DFT results

PBEsol ΔSCF on r2SCAN+rVV10 geometries predicts that an O atom (bonded to H and C, and to Cu of the surface; donating an H bond to O) of intact adsorbed iPrOH on bare (111) face of Cu2O (θ = 0.81 nm⁻²) (remark: not checked against measurements; another termination may be more stable; the surface is metastable, as it has a lower form; includes a rearrangement of the slab) has a ΔEB(O 1s) relative to O bonded to H and C in the free 2-propanol molecule of 0.04 eV.

r2SCAN ΔSCF on r2SCAN+rVV10 geometries predicts that an O atom (in C11H10Co2O5; bonded to C, and to 3 W of the surface) of the adsorbed product of the step CCTBA → CO* + C11H10Co2O5* (CCTBA dissociates at its Co-C bond) on bare W(110) (coverage 0.88 per nm²) (remark: not checked against measurements; the product may have lower forms) has a ΔEB(O 1s) + Φ(adsorbate-free surface), relative to gaseous Co2(CO)6(HC≡CtBu), O bonded to C of -2.47 eV, an initial-state part of the O 1s shift (relative to O bonded to C in gaseous CCTBA, after adding the adsorbate-free surface's work function) of 0.74 eV and a final-state (screening) part of the O 1s shift (relative to O bonded to C in gaseous CCTBA, after adding the adsorbate-free surface's work function) of -3.21 eV.

r2SCAN ΔSCF on HSE06 geometries predicts that an O atom (bonded to 2 Si at 1.62 Å with an angle of 128°; 3.6 Å from the defect's centre; 2.8 Å into the amorphous SiO2 from the interface) at a Si dangling bond (backed by three Si, a model of the Pb1 centre) with Al in place of the Si (charge 0; 0.8 Å into the Si from the interface) in a stack of Si(001)–SiO2 interface (remark: atoms' shifts narrowly missed their lab check; one small model of the interface) has an O 1s core-level shift relative to the same atom in the defect-free structure of 0.07 eV.

r2SCAN ΔSCF on r2SCAN+rVV10 geometries gives an O atom (in O2; bonded to O, and to Ge of the surface; one of 2 alike) of reacted O2 (inserted into a surface Ge-Ge bond) on germanium (100) surface in the 2×1 reconstruction with one hydrogen atom bonded to each dimer atom (θ = 0.78 nm⁻²) (remark: not checked against measurements; other products may be lower; less sure, as electrons probably drifted into a level that the hole pulls down) a ΔEB(O 1s) relative to O bound to 2 H in H2O(g) of -4.02 eV and a final-state relaxation contribution to the O 1s chemical shift from oxygen bonded to 2 hydrogen atoms in the free H2O molecule of -5.02 eV.